Calculated properties

r²SCAN on r²SCAN+rVV10 geometries gives a surface Co atom (bonded to 9 Co, and to C and O of the adsorbate; level with the adsorbate-free surface's top heavy atom; one of 2 alike) beside intact adsorbed CoCp(CO)2 on bare Co(0001) (coverage 1.19 per nm²) a Bader charge of Co (ground state) of 0.16 e, a Bader charge of Co (with the core hole, counting its charge) of 0.04 e, a local spin moment of Co (ground state) of 1.71 μB and a local spin moment of Co (with the core hole) of 0.44 μB.